Relaxed structures from a DFT study of As substituting for Si at the coincidence interface of B20 CoSi(001) with Ti(0001)

They can include metastable forms and reference structures, such as a clean host or a free molecule. Learned potentials proposed many of the starting structures, and made any amorphous part.

A periodic cell (Co72Si72Ti60), relaxed in r2SCAN with the first 39 atoms held:
204
Lattice="8.7644 0 0 -4.3822 13.1466 0 -0.5568 0.8516 22.4265" pbc="T T T"
Ti 0.111 4.222 18.52
Ti 4.551 6.603 18.522
Ti 4.428 11.947 18.452
Ti 4.497 1.356 18.684
Ti 0.084 9.249 18.672
Ti 2.911 4.484 18.986
Ti -1.334 6.698 18.956
Ti -2.708 9.281 19.018
Ti 7.466 1.507 19.138
Ti 1.796 1.921 19.108
Ti 3.014 9.566 19.143
Ti 6.134 4.07 19.152
Ti 1.827 7.018 19.178
Ti 1.752 12.111 19.162
Ti -1.797 12.254 19.228
Si -0.18 3.221 20.836
Si 4.22 3.202 20.804
Co 0.727 5.451 20.755
Co 5.112 5.558 20.763
Si 4.209 7.787 20.784
Co 0.681 0.978 20.904
Co 5.21 1.097 20.881
Si -0.12 7.792 20.871
Co 0.829 9.996 20.851
Co 5.079 10.062 20.914
Si 4.046 12.08 20.899
Si -0.081 12.095 21.037
Si 2.914 1.052 21.503
Si -1.48 5.448 21.462
Si 2.891 5.506 21.492
Si -1.456 9.915 21.501
Co 2.01 3.299 21.65
Co -2.36 7.752 21.628
Co 6.377 3.297 21.727
Co 2.012 7.764 21.725
Si 7.277 1.048 21.767
Si 2.903 9.891 21.763
Co -2.349 12.098 21.817
Co 1.991 12.1 21.922
Co 0.379 5.907 0.53
Co 4.767 5.936 0.517
Co 0.417 1.529 0.605
Co 4.752 1.507 0.56
Si 1.26 3.77 0.57
Si 5.627 3.78 0.577
Si 5.66 8.175 0.621
Si 1.249 8.158 0.655
Co 0.374 10.264 0.67
Co 4.776 10.334 0.685
Si -3.114 12.523 0.716
Si 1.231 12.542 0.736
Si 2.63 1.571 1.423
Co 3.503 3.71 1.449
Si -1.762 5.946 1.358
Si 2.63 5.941 1.4
Si 7.001 1.58 1.457
Co -0.875 3.709 1.466
Co -0.886 8.087 1.501
Co 3.512 8.089 1.523
Si -1.753 10.324 1.492
Si 2.632 10.33 1.55
Co -0.883 12.484 1.561
Co 3.504 12.488 1.589
Co 1.31 4.621 2.743
Co 5.687 4.628 2.733
Co 1.314 0.264 2.83
Co 5.689 0.263 2.832
Si 0.435 2.396 2.828
Si 4.809 2.396 2.821
Si 0.433 6.754 2.8
Si 4.829 6.76 2.805
Co 1.306 8.994 2.815
Co 5.691 9.001 2.806
Si 0.433 11.155 2.889
Si 4.828 11.16 2.898
Si -0.938 4.572 3.607
Si 3.452 4.57 3.612
Si 3.446 0.197 3.688
Si 7.826 0.2 3.702
Co 2.585 2.433 3.696
Co 6.956 2.434 3.7
Co -1.806 6.805 3.67
Co 2.578 6.804 3.674
Si -0.929 8.95 3.657
Si 3.46 8.95 3.675
Co -1.798 11.198 3.741
Co 2.578 11.2 3.755
Co 0.386 5.879 4.941
Co 4.778 5.882 4.944
Co 0.389 1.512 4.993
Co 4.774 1.512 4.993
Si 1.258 3.743 5
Si 5.634 3.744 5.009
Si 1.268 8.122 5.022
Si 5.651 8.127 5.031
Co 0.389 10.269 5.013
Co 4.779 10.275 5.02
Si -3.119 12.514 5.079
Si 1.26 12.515 5.079
Si -1.756 5.926 5.807
Si 2.64 5.921 5.802
Si 2.632 1.546 5.858
Si 7.004 1.552 5.869
Co -0.884 3.68 5.869
Co 3.506 3.685 5.878
Co -0.883 8.079 5.874
Co 3.51 8.078 5.884
Si -1.748 10.321 5.883
Si 2.645 10.32 5.882
Co -0.875 12.457 5.939
Co 3.505 12.457 5.951
Co 1.309 4.6 7.124
Co 5.693 4.604 7.139
Si 0.434 2.364 7.237
Si 0.441 6.748 7.165
Si 4.826 6.748 7.208
Co -3.062 8.99 7.19
Co 1.337 8.987 7.164
Co -3.059 13.375 7.218
Co 1.332 13.374 7.227
Si 4.829 2.375 7.27
Si 0.452 11.133 7.282
Si 4.832 11.141 7.312
Si -0.965 4.562 7.985
Si 3.448 4.573 8.024
Co 2.603 6.75 7.992
Co -1.804 6.804 8.032
Si -0.918 8.916 8.03
Co 2.616 2.385 8.07
Co 6.958 2.433 8.133
Si 3.483 8.913 8.063
Co -1.792 11.169 8.144
Si -0.917 13.3 8.094
Si 3.455 13.308 8.107
Co 2.597 11.149 8.153
Co 0.364 5.842 9.248
Co 4.807 5.835 9.334
Co 4.79 1.442 9.43
Co 0.387 1.503 9.396
Si 1.264 3.734 9.352
Si 1.318 8.019 9.36
Co 0.402 10.162 9.386
Si 5.697 8.048 9.543
Co 4.806 10.224 9.46
Si 5.67 3.714 9.622
Si 1.28 12.412 9.585
Si -3.093 12.493 9.642
Si 2.591 1.52 10.249
Co 3.467 3.689 10.176
Si -1.745 5.893 10.192
Co 3.506 7.911 10.169
Co -0.793 7.96 10.245
Si 6.993 1.557 10.297
Co -0.832 3.703 10.258
Si -1.739 10.135 10.252
Si 2.6 10.172 10.315
Co -0.874 12.441 10.328
Co 3.491 12.376 10.336
Ti 2.468 5.76 10.485
Ti 1.31 3.145 11.901
Ti 5.115 5.438 11.938
Ti 1.332 8.473 11.908
Ti 0.075 0.61 12.031
Ti 4.511 2.683 12.021
Ti 4.469 8.739 12.034
Ti 0.137 10.885 12.005
Ti 0.108 5.651 12.08
Ti -3.004 11.281 12.127
Ti 1.305 13.401 12.093
Ti 7.267 3.309 12.43
Ti -1.432 8.608 12.45
Ti -1.409 13.526 12.501
Ti 3.029 11.241 12.62
Si 2.995 6.759 12.753
Ti 2.887 4.343 13.79
Ti -1.58 6.349 14.135
Ti 7.275 1.217 14.292
Ti 1.399 1.672 14.348
Ti 5.541 4.173 14.344
Ti 2.846 9.038 14.277
Ti 1.046 6.909 14.375
Ti -3.183 9.571 14.366
Ti -1.414 11.687 14.423
Ti 1.199 12.114 14.456
Ti 0.179 4.231 14.579
Ti 4.529 1.601 14.681
Ti 4.682 6.907 14.686
Ti 0.204 9.532 14.681
Ti -4.111 12.237 14.685
Ti 2.822 5.756 16.412
Ti -1.602 8.256 16.435
Ti 7.176 3.056 16.506
Ti 2.782 10.943 16.472
Ti 1.867 3.147 16.613
Ti -1.574 13.575 16.609
Ti 6.265 5.63 16.689
Ti 1.823 8.367 16.749
Ti 0.187 0.971 16.765
Ti 4.473 3.55 16.812
Ti 0.19 6.173 16.754
Ti 4.471 8.782 16.8
Ti -2.536 10.931 16.78
Ti 1.89 13.601 16.768
Ti 0.114 11.425 16.916

A periodic cell (AsCo72Si71Ti60), relaxed in r2SCAN with the first 39 atoms held:
204
Lattice="8.7644 0 0 -4.3822 13.1466 0 -0.5568 0.8516 22.4265" pbc="T T T"
Ti 0.111 4.222 18.52
Ti 4.551 6.603 18.522
Ti 4.428 11.947 18.452
Ti 4.497 1.356 18.684
Ti 0.084 9.249 18.672
Ti 2.911 4.484 18.986
Ti -1.334 6.698 18.956
Ti -2.708 9.281 19.018
Ti 7.466 1.507 19.138
Ti 1.796 1.921 19.108
Ti 3.014 9.566 19.143
Ti 6.134 4.07 19.152
Ti 1.827 7.018 19.178
Ti 1.752 12.111 19.162
Ti -1.797 12.254 19.228
Si -0.18 3.221 20.836
Si 4.22 3.202 20.804
Co 0.727 5.451 20.755
Co 5.112 5.558 20.763
Si 4.209 7.787 20.784
Co 0.681 0.978 20.904
Co 5.21 1.097 20.881
Si -0.12 7.792 20.871
Co 0.829 9.996 20.851
Co 5.079 10.062 20.914
Si 4.046 12.08 20.899
Si -0.081 12.095 21.037
Si 2.914 1.052 21.503
Si -1.48 5.448 21.462
Si 2.891 5.506 21.492
Si -1.456 9.915 21.501
Co 2.01 3.299 21.65
Co -2.36 7.752 21.628
Co 6.377 3.297 21.727
Co 2.012 7.764 21.725
Si 7.277 1.048 21.767
Si 2.903 9.891 21.763
Co -2.349 12.098 21.817
Co 1.991 12.1 21.922
Co 0.371 5.916 0.53
Co 4.759 5.944 0.516
Co 0.407 1.542 0.606
Co 4.744 1.519 0.561
Si 1.252 3.779 0.568
Si 5.62 3.788 0.574
Si 1.24 8.167 0.647
Si 5.652 8.183 0.615
Co 0.364 10.275 0.667
Co 4.767 10.346 0.682
Si -3.121 12.535 0.712
Si 1.224 12.553 0.73
Si 2.62 1.59 1.423
Co 3.492 3.727 1.447
Si -1.773 5.958 1.356
Si 2.62 5.953 1.399
Si 6.991 1.598 1.457
Co -0.887 3.725 1.464
Co -0.898 8.103 1.492
Co 3.5 8.104 1.517
Si -1.764 10.342 1.488
Si 2.622 10.347 1.546
Co -0.896 12.508 1.553
Co 3.492 12.51 1.584
Co 1.294 4.641 2.74
Co 5.67 4.648 2.731
Co 1.294 0.293 2.823
Co 5.668 0.293 2.825
Si 0.419 2.421 2.83
Si 4.792 2.421 2.823
Si 0.416 6.773 2.791
Si 4.81 6.777 2.799
Co 1.285 9.017 2.8
Co 5.669 9.023 2.792
Si 0.414 11.184 2.873
Si 4.809 11.188 2.887
Si -0.957 4.596 3.605
Si 3.432 4.593 3.61
Si -0.952 8.98 3.638
Si 3.425 0.236 3.681
Si 7.807 0.24 3.695
Co 2.565 2.465 3.699
Co 6.938 2.467 3.701
Co -1.826 6.827 3.659
Co 2.558 6.829 3.667
Si 3.438 8.98 3.66
Co -1.823 11.239 3.724
Co 2.555 11.24 3.737
Co 0.365 5.908 4.931
Co 4.752 5.908 4.942
Co 0.365 1.555 5.002
Co 4.744 1.554 4.999
Si 1.233 3.773 5.01
Si 5.613 3.775 5.018
Si 1.239 8.162 4.993
Si 5.619 8.157 5.002
Co 0.354 10.317 4.986
Co 4.747 10.316 5
Si -3.145 12.562 5.074
Si 1.232 12.562 5.068
Si -1.783 5.954 5.793
Si 2.609 5.953 5.795
Co -0.91 8.121 5.841
Si 2.6 1.597 5.878
Si 6.981 1.599 5.878
Co -0.91 3.719 5.883
Co 3.48 3.722 5.888
Co 3.476 8.118 5.864
Si -1.78 10.378 5.854
Si 2.611 10.378 5.853
Co -0.914 12.519 5.929
Co 3.475 12.525 5.931
Co 1.287 4.644 7.137
Si 0.418 6.798 7.13
Co 5.66 9.04 7.13
Co 1.276 9.055 7.118
Co 1.281 0.286 7.226
Co 5.674 0.288 7.215
Co 5.657 4.643 7.162
Si 4.785 6.783 7.186
Si 0.412 11.206 7.246
Si 0.4 2.413 7.276
Si 4.792 2.414 7.285
Si 4.78 11.199 7.282
Si -0.984 4.599 7.998
Si 3.433 4.603 8.027
Co 2.568 6.809 7.985
Co -1.82 6.852 7.976
Si -0.978 8.995 7.972
Si 3.408 9.015 8.006
Co 2.564 2.467 8.123
Co -1.861 11.248 8.116
Co 2.551 11.218 8.058
Si 3.417 13.34 8.128
Si -0.961 13.357 8.106
Co 6.924 2.475 8.164
Co 0.313 5.942 9.221
Si 5.661 8.125 9.339
Si 1.252 8.195 9.268
Co 0.296 10.252 9.3
Si 1.209 3.822 9.448
Co 4.743 5.925 9.36
Co 4.797 10.229 9.388
Co 0.336 1.542 9.456
Co 4.74 1.491 9.453
Si 5.605 3.762 9.61
Si 1.236 12.41 9.558
Si -3.14 12.518 9.668
Si -1.788 6.043 10.137
Co 3.43 7.978 10.106
Si 2.4 5.966 10.154
Co -0.835 8.071 10.236
Si -1.764 10.195 10.244
Si 2.583 1.571 10.273
Si 6.936 1.594 10.327
Co -0.899 3.796 10.307
Co 3.399 3.877 10.274
Co 3.434 12.333 10.325
Co -0.922 12.461 10.353
As 3.219 10.004 11.1
Ti 1.439 8.135 11.819
Ti 0.17 5.578 11.922
Ti 4.988 7.973 11.88
Ti 0.271 10.777 11.93
Ti 0.012 0.533 12.026
Ti 4.513 2.638 12.027
Ti 1.393 3.041 12.024
Ti 5.542 5.141 11.972
Ti -3.25 11.062 12.057
Ti 1.24 13.374 12.078
Ti 7.372 3.136 12.522
Ti 3.053 5.877 12.536
Ti -1.228 8.544 12.504
Ti -1.485 13.566 12.54
Ti 2.916 11.501 12.977
Ti -1.475 6.312 14.174
Ti 3.004 8.984 14.152
Ti 7.243 1.063 14.331
Ti 2.959 3.748 14.263
Ti 1.222 6.851 14.299
Ti -3.104 9.461 14.335
Ti 1.224 1.598 14.386
Ti 5.598 4.119 14.414
Ti -1.427 11.561 14.355
Ti 1.052 12.126 14.535
Ti 0.269 4.238 14.597
Ti 4.708 6.845 14.585
Ti 4.562 1.57 14.74
Ti 0.337 9.486 14.683
Ti -4.012 12.138 14.806
Ti 2.87 5.697 16.371
Ti -1.545 8.248 16.419
Ti 2.776 10.905 16.432
Ti 7.229 3.023 16.483
Ti -1.588 13.524 16.569
Ti 1.882 3.116 16.695
Ti 6.297 5.627 16.688
Ti 0.234 6.176 16.729
Ti 1.891 8.335 16.719
Ti 4.509 8.754 16.748
Ti 0.191 0.942 16.828
Ti -2.498 10.885 16.799
Ti 1.901 13.57 16.818
Ti 4.517 3.506 16.861
Ti 0.117 11.4 16.945

A periodic cell (AsCo72Si71Ti60), relaxed in r2SCAN with the first 39 atoms held:
204
Lattice="8.7644 0 0 -4.3822 13.1466 0 -0.5568 0.8516 22.4265" pbc="T T T"
Ti 0.111 4.222 18.52
Ti 4.551 6.603 18.522
Ti 4.428 11.947 18.452
Ti 4.497 1.356 18.684
Ti 0.084 9.249 18.672
Ti 2.911 4.484 18.986
Ti -1.334 6.698 18.956
Ti -2.708 9.281 19.018
Ti 7.466 1.507 19.138
Ti 1.796 1.921 19.108
Ti 3.014 9.566 19.143
Ti 6.134 4.07 19.152
Ti 1.827 7.018 19.178
Ti 1.752 12.111 19.162
Ti -1.797 12.254 19.228
Si -0.18 3.221 20.836
Si 4.22 3.202 20.804
Co 0.727 5.451 20.755
Co 5.112 5.558 20.763
Si 4.209 7.787 20.784
Co 0.681 0.978 20.904
Co 5.21 1.097 20.881
Si -0.12 7.792 20.871
Co 0.829 9.996 20.851
Co 5.079 10.062 20.914
Si 4.046 12.08 20.899
Si -0.081 12.095 21.037
Si 2.914 1.052 21.503
Si -1.48 5.448 21.462
Si 2.891 5.506 21.492
Si -1.456 9.915 21.501
Co 2.01 3.299 21.65
Co -2.36 7.752 21.628
Co 6.377 3.297 21.727
Co 2.012 7.764 21.725
Si 7.277 1.048 21.767
Si 2.903 9.891 21.763
Co -2.349 12.098 21.817
Co 1.991 12.1 21.922
Co 0.37 5.912 0.528
Co 4.759 5.94 0.514
Co 0.408 1.537 0.604
Co 4.745 1.514 0.56
Si 1.251 3.774 0.566
Si 5.619 3.784 0.573
Si 1.241 8.163 0.648
Si 5.652 8.179 0.616
Co 0.366 10.271 0.667
Co 4.769 10.342 0.682
Si -3.121 12.53 0.712
Si 1.225 12.548 0.73
Si 2.62 1.582 1.421
Co 3.493 3.72 1.444
Si 2.619 5.947 1.396
Si -1.773 5.952 1.356
Si 6.991 1.59 1.456
Co -0.888 3.718 1.462
Co -0.897 8.096 1.492
Co 3.502 8.098 1.515
Si -1.762 10.335 1.488
Si 2.623 10.339 1.546
Co -0.893 12.498 1.553
Co 3.494 12.501 1.583
Co 1.292 4.63 2.735
Co 5.67 4.638 2.728
Co 1.296 0.281 2.823
Co 5.672 0.28 2.825
Si 0.417 2.41 2.825
Si 4.793 2.41 2.82
Si 0.414 6.764 2.789
Si 4.811 6.769 2.797
Co 1.288 9.007 2.801
Co 5.674 9.014 2.793
Si 0.417 11.172 2.876
Si 4.814 11.177 2.887
Si -0.961 4.584 3.606
Si 3.432 4.581 3.604
Si -0.949 8.967 3.642
Si 3.428 0.22 3.679
Si 7.809 0.221 3.696
Co 2.563 2.449 3.693
Co 6.939 2.454 3.701
Co -1.826 6.818 3.661
Co 2.556 6.817 3.658
Si 3.441 8.966 3.659
Co -1.816 11.223 3.726
Co 2.56 11.223 3.739
Co 0.354 5.894 4.925
Co 4.752 5.895 4.936
Co 0.362 1.537 4.994
Co 4.75 1.534 4.991
Si 1.219 3.758 4.997
Si 5.616 3.764 5.015
Si 1.238 8.142 4.997
Si 5.625 8.144 5.008
Co 0.363 10.299 4.992
Co 4.755 10.3 5
Si -3.143 12.539 5.069
Si 1.238 12.541 5.066
Si -1.786 5.948 5.806
Si 2.605 5.937 5.776
Si 2.601 1.573 5.859
Si 6.982 1.58 5.871
Co -0.92 3.714 5.9
Co 3.479 3.698 5.867
Co -0.91 8.114 5.851
Co 3.48 8.095 5.853
Si 2.625 10.348 5.855
Si -1.771 10.357 5.864
Co -0.904 12.494 5.929
Co 3.481 12.484 5.939
Co 1.281 4.628 7.107
Si 0.389 6.767 7.131
Co 1.302 9.029 7.115
Co 5.665 9.025 7.138
Co 5.657 4.631 7.162
Si 4.792 6.771 7.186
Si 0.424 11.173 7.244
Co -3.088 13.405 7.211
Co 1.299 13.402 7.217
Si 0.402 2.402 7.252
Si 4.796 2.396 7.266
Si 4.804 11.165 7.304
Si 3.396 4.574 7.99
Co -1.835 6.837 7.988
Co 2.534 6.798 7.952
Si -0.964 8.95 8.01
Si 3.448 8.954 8.011
Co 2.566 2.429 8.092
Co 6.935 2.439 8.132
Si -1.044 4.613 8.087
Co -1.827 11.207 8.13
Co 2.577 11.169 8.125
Si -0.954 13.337 8.099
Si 3.429 13.322 8.097
Co 0.345 5.892 9.208
Co 4.646 5.849 9.266
Si 1.251 8.104 9.277
Co 0.384 10.237 9.319
Co 0.361 1.494 9.392
Co 4.751 1.5 9.43
Si 1.221 3.798 9.389
Si 5.647 8.047 9.397
Co 4.784 10.2 9.461
Si 1.246 12.451 9.534
Si 5.665 3.793 9.551
Si -3.115 12.481 9.644
Co 3.427 7.958 10.133
Co 3.394 3.798 10.243
Si 2.427 5.917 10.167
Co -0.78 8.068 10.179
Si 2.567 1.551 10.262
Si 6.949 1.559 10.29
Co -0.819 3.644 10.302
Si -1.729 10.175 10.256
Si 2.567 10.17 10.299
Co 3.464 12.372 10.329
Co -0.899 12.488 10.339
As -2.067 6.893 11.605
Ti 0.085 5.635 11.702
Ti 5.241 5.019 11.784
Ti 1.437 8.289 11.855
Ti 0.305 10.844 11.924
Ti 0.088 0.612 11.96
Ti 4.564 2.548 11.987
Ti 1.442 3.162 11.978
Ti 4.6 8.374 12.028
Ti -3.036 11.215 12.15
Ti 1.323 13.312 12.062
Ti 7.372 3.168 12.494
Ti -1.392 13.57 12.546
Ti 2.935 5.943 12.609
Ti 3.061 11.193 12.612
Ti -1.268 8.926 12.712
Ti -1.487 6.391 14.154
Ti 7.286 1.109 14.303
Ti 1.254 1.599 14.338
Ti 3.008 3.721 14.272
Ti 1.153 6.867 14.316
Ti 2.923 8.966 14.272
Ti 5.603 4.152 14.367
Ti -3.22 9.559 14.398
Ti -1.394 11.602 14.4
Ti 0.292 4.263 14.545
Ti 1.224 12.082 14.455
Ti 4.667 6.856 14.632
Ti 4.643 1.542 14.738
Ti -4.097 12.182 14.725
Ti 0.36 9.534 14.817
Ti 2.841 5.692 16.36
Ti -1.572 8.274 16.422
Ti 7.234 3.034 16.456
Ti 2.783 10.903 16.466
Ti -1.572 13.566 16.568
Ti 1.874 3.119 16.69
Ti 6.28 5.63 16.678
Ti 0.2 6.176 16.717
Ti 0.2 0.941 16.797
Ti 4.52 3.507 16.846
Ti 1.886 8.322 16.769
Ti 4.507 8.762 16.804
Ti -2.503 10.924 16.808
Ti 1.924 13.583 16.795
Ti 0.128 11.447 16.937

A periodic cell (AsCo72Si71Ti60), relaxed in r2SCAN with the first 39 atoms held:
204
Lattice="8.7644 0 0 -4.3822 13.1466 0 -0.5568 0.8516 22.4265" pbc="T T T"
Ti 0.111 4.222 18.52
Ti 4.551 6.603 18.522
Ti 4.428 11.947 18.452
Ti 4.497 1.356 18.684
Ti 0.084 9.249 18.672
Ti 2.911 4.484 18.986
Ti -1.334 6.698 18.956
Ti -2.708 9.281 19.018
Ti 7.466 1.507 19.138
Ti 1.796 1.921 19.108
Ti 3.014 9.566 19.143
Ti 6.134 4.07 19.152
Ti 1.827 7.018 19.178
Ti 1.752 12.111 19.162
Ti -1.797 12.254 19.228
Si -0.18 3.221 20.836
Si 4.22 3.202 20.804
Co 0.727 5.451 20.755
Co 5.112 5.558 20.763
Si 4.209 7.787 20.784
Co 0.681 0.978 20.904
Co 5.21 1.097 20.881
Si -0.12 7.792 20.871
Co 0.829 9.996 20.851
Co 5.079 10.062 20.914
Si 4.046 12.08 20.899
Si -0.081 12.095 21.037
Si 2.914 1.052 21.503
Si -1.48 5.448 21.462
Si 2.891 5.506 21.492
Si -1.456 9.915 21.501
Co 2.01 3.299 21.65
Co -2.36 7.752 21.628
Co 6.377 3.297 21.727
Co 2.012 7.764 21.725
Si 7.277 1.048 21.767
Si 2.903 9.891 21.763
Co -2.349 12.098 21.817
Co 1.991 12.1 21.922
Co 0.382 5.911 0.526
Co 4.77 5.94 0.512
Co 0.419 1.534 0.602
Co 4.755 1.512 0.558
Si 1.262 3.774 0.566
Si 5.63 3.784 0.572
Si 1.251 8.164 0.648
Si 5.662 8.18 0.614
Co 0.377 10.27 0.666
Co 4.778 10.341 0.68
Si -3.111 12.531 0.713
Si 1.235 12.549 0.731
Si 2.634 1.581 1.419
Co 3.507 3.717 1.443
Si 2.634 5.947 1.394
Si -1.758 5.952 1.352
Si 7.005 1.588 1.454
Co -0.872 3.715 1.46
Co -0.882 8.096 1.49
Co 3.516 8.097 1.514
Si -1.748 10.335 1.485
Si 2.637 10.34 1.545
Co -0.88 12.497 1.554
Co 3.507 12.5 1.583
Co 1.316 4.628 2.735
Co 5.693 4.636 2.726
Co 1.319 0.277 2.824
Co 5.694 0.276 2.827
Si 0.441 2.406 2.823
Si 4.815 2.406 2.816
Si 0.439 6.764 2.785
Si 4.835 6.769 2.792
Co 1.31 9.007 2.801
Co 5.696 9.013 2.79
Si 0.44 11.172 2.876
Si 4.836 11.178 2.884
Si -0.932 4.583 3.597
Si 3.461 4.58 3.602
Si -0.923 8.967 3.639
Si 3.453 0.217 3.681
Si 7.835 0.216 3.698
Co 2.592 2.444 3.689
Co 6.964 2.444 3.694
Co -1.798 6.815 3.652
Co 2.585 6.815 3.656
Si 3.466 8.967 3.656
Co -1.791 11.222 3.723
Co 2.584 11.222 3.741
Co 0.395 5.894 4.92
Co 4.789 5.897 4.932
Co 0.399 1.527 4.993
Co 4.784 1.528 4.991
Si 1.267 3.755 4.987
Si 5.646 3.759 5
Si 1.276 8.145 4.992
Si 5.657 8.147 4.996
Co 0.396 10.297 4.992
Co 4.777 10.305 4.991
Si -3.112 12.534 5.076
Si 1.27 12.537 5.073
Si -1.746 5.946 5.792
Si 2.655 5.938 5.778
Co -0.872 8.106 5.846
Si 2.639 1.567 5.862
Si 7.015 1.567 5.869
Co -0.872 3.691 5.856
Co 3.52 3.696 5.864
Co 3.518 8.097 5.85
Si 2.66 10.344 5.863
Si -1.738 10.358 5.853
Co -0.87 12.491 5.935
Co 3.513 12.478 5.949
Co 1.338 4.618 7.1
Co 5.709 4.622 7.13
Si 0.455 6.772 7.111
Co -3.05 9.033 7.097
Co 1.343 9.021 7.121
Si 0.449 2.381 7.244
Si 4.86 6.797 7.187
Si 0.463 11.168 7.25
Co -3.05 13.394 7.223
Co 1.337 13.398 7.23
Si 4.841 2.393 7.266
Si 4.832 11.148 7.321
Si -0.937 4.563 7.948
Si 3.49 4.59 7.986
Co -1.79 6.837 7.989
Co 2.623 6.775 7.967
Si 3.511 8.938 8.027
Si -0.939 8.954 7.998
Co 2.625 2.438 8.09
Co 6.969 2.451 8.138
Co -1.797 11.198 8.131
Co 2.61 11.161 8.143
Si -0.913 13.339 8.105
Si 3.469 13.321 8.109
Co 0.382 5.873 9.169
Si 1.309 8.107 9.248
Co 4.83 5.886 9.305
Co 0.423 10.221 9.329
Co 0.398 1.511 9.411
Co 4.785 1.503 9.45
Si 1.281 3.773 9.376
Co 4.798 10.182 9.496
Si 5.668 3.741 9.631
Si 1.288 12.444 9.57
Si -3.082 12.499 9.664
Si -1.664 5.861 10.056
Co 3.457 3.869 10.226
Si 2.416 5.896 10.174
Co 3.383 7.909 10.165
Co -0.703 7.985 10.184
As 5.71 8.022 10.197
Si -1.661 10.235 10.214
Si 2.62 1.587 10.271
Si 6.995 1.566 10.295
Co -0.806 3.704 10.259
Si 2.569 10.151 10.338
Co 3.494 12.358 10.332
Co -0.859 12.482 10.342
Ti 1.303 8.237 11.847
Ti 5.432 5.471 11.909
Ti 0.048 0.574 12.016
Ti 1.403 3.155 11.982
Ti 0.098 5.656 11.976
Ti 0.189 10.8 11.993
Ti 4.473 2.757 12.056
Ti -3.046 11.164 12.124
Ti 1.291 13.394 12.081
Ti 4.283 8.448 12.24
Ti -1.562 8.553 12.432
Ti 7.336 3.238 12.457
Ti -1.424 13.57 12.523
Ti 2.898 5.836 12.609
Ti 2.992 11.218 12.632
Ti -1.535 6.377 14.192
Ti 7.256 1.141 14.3
Ti 1.233 1.595 14.348
Ti 2.936 3.749 14.308
Ti 5.57 4.183 14.35
Ti 1.129 6.875 14.329
Ti 2.797 9.055 14.352
Ti -3.232 9.528 14.4
Ti -1.453 11.641 14.39
Ti 1.161 12.079 14.446
Ti 0.238 4.254 14.576
Ti 4.606 6.87 14.632
Ti 0.165 9.494 14.649
Ti 4.598 1.562 14.7
Ti -4.14 12.175 14.703
Ti 2.813 5.712 16.4
Ti 7.205 3.035 16.477
Ti -1.606 8.265 16.453
Ti 2.76 10.932 16.489
Ti -1.581 13.562 16.576
Ti 1.851 3.118 16.697
Ti 6.251 5.631 16.684
Ti 0.175 6.172 16.727
Ti 0.175 0.934 16.792
Ti 4.5 3.51 16.848
Ti 1.812 8.356 16.756
Ti 4.459 8.763 16.816
Ti -2.543 10.923 16.787
Ti 1.889 13.581 16.785
Ti 0.093 11.42 16.906
